{"formula": "CaTl2O2", "sg": "R-3m", "xc": "PET-OMAD-S+D3(BJ) (machine-learned potential)", "volume [Å³ per atom]": 18}
{"formula": "HgZn5S4Te2", "sg": "R3", "xc": "Stillinger-Weber (force field)", "volume [Å³ per atom]": 24}
{"formula": "Al3As2P", "sg": "Imm2", "xc": "r2SCAN meta-GGA", "volume [Å³ per atom]": 22}
{"formula": "sodium azide", "sg": "C2/m", "xc": "PET-OMat-S (machine-learned potential)", "volume [Å³ per atom]": 15}